Calculated properties

1. hexagonal CuNaS (P63/mmc): DFT (PBEsol) orientationally averaged effective hole mass (harmonic average) 0.174 m₀, isotropic shear modulus μ (Hill approximation) 28.00 GPa, VRH Young's modulus 71.31 GPa, C11 150.6 GPa, C12 69.75 GPa
2. CdHg2ZnS4 (Cm), -0.5% uniaxial strain along [100]: PET-OMat-S (machine-learned potential) (remark: without LO-TO splitting) highest optical phonon frequency at Γ 295 cm⁻¹
3. cubic Be3RuTi4 (Im-3m): DFT-LDA (remark: doubtful: it includes the strain energy of another functional's geometry) E_form -0.25 eV/atom
4. dry ice (CO2): rSCAN calculated energy gap 7.41 eV
5. NaSbTe2 (R3m): AK13 average high-frequency dielectric constant 11.43, directionally averaged long-wavelength refractive index 3.381
6. trigonal ordered PbS0.5SeTe0.5 (P3m1): SCAN+rVV10 E_form -0.12 eV/atom
7. cubic Ba2O6SSr (Fm-3m): HSE06 hybrid DFT calculated lowest direct band-gap energy E_dir 5.599 eV, isotropic shear modulus μ (Hill approximation) 64.27 GPa, VRH Young's modulus 164.6 GPa, C11 233.9 GPa, C12 70.77 GPa, C44 54.76 GPa
8. trigonal CsF6InZn (P312): HSE06+BSE binding energy E_bind of the lowest momentum-direct exciton 1.964 eV, lowest bright exciton energy 5.493 eV, n at 589 nm including e–h interaction 1.492
9. trigonal HfTe6Ti2 (P-31m), (0001) in-plane biaxial strain of -3%, no out-of-plane cell relaxation: HSE06+D3(BJ) calculated energy gap 0.00 eV
10. NaCl-type MgSe, +3.6% [001] uniaxial strain: PET-OMAD-S (machine-learned potential) energy difference ΔE with respect to the unstrained lattice 7.835 meV per atom, uniaxial stress σ (positive in tension) 3.231 GPa
11. rhombohedral Nb2W5 (R-3m), +0.5% equibiaxial strain in (0001): r2SCAN meta-GGA strain component in the direction normal to (0001) -0.487 %
12. HfTiSnO6 (P312), at 3 GPa: HSE06 hybrid DFT calculated energy gap 3.71 eV
13. triclinic F2NiO2 (P-1), -1.2% [010] uniaxial strain: rVV10 atomic volume 11.3 Å³/atom
14. hexagonal PbSiSn2 (P-6m2), -2% [0001] uniaxial strain: HSE06 hybrid DFT min. optical phonon freq. at Γ (imag. as negative) 20.90 cm⁻¹
15. rhombohedral ordered In0.8Al0.2P0.2As0.8 (R3m), -2% [11-20] uniaxial strain: DFT (PBEsol) min. optical phonon freq. at Γ (imag. as negative) 32.01 cm⁻¹
16. rhombohedral ordered In0.8Ga0.2As0.6Sb0.4 (R3m), +0.5% equibiaxial strain in (11-20): DFT (PBEsol) min. optical phonon freq. at Γ (imag. as negative) 25.92 cm⁻¹
17. ScAl3N4 (Amm2): optPBE-vdW atomic volume 12.1 Å³/atom
18. tetragonal MgN2Rh2Sr (P4/mmm): RPA@r2SCAN (remark: doubtful: it includes the strain energy of another functional's geometry) E_form -0.22 eV/atom
19. rhombohedral ordered Si0.4Ge0.6 (R3m): r2SCAN meta-GGA atomic volume 21.6 Å³/atom
20. monoclinic ordered GaTe0.75Se0.25 (Pm): r2SCAN+D3(BJ) calculated energy gap 0.69 eV
21. monoclinic Au2BaLaSn2 (C2/m): HSE06 hybrid DFT atomic volume 28.7 Å³/atom
22. Cu2Co2PtNi (P4/mmm), +1% biaxial strain in the (001) plane: EAM (force field) atomic volume 11.9 Å³/atom
23. tetragonal As2B3Sb (P-4m2), lattice parameters set to B3P2Sb values: DFT (PBEsol) min. optical phonon freq. at Γ (imag. as negative) 93.85 cm⁻¹
24. monoclinic ordered W0.5Mo0.5Si0.5Ge1.5 (Cm): DFT (PBEsol) bulk modulus 195 GPa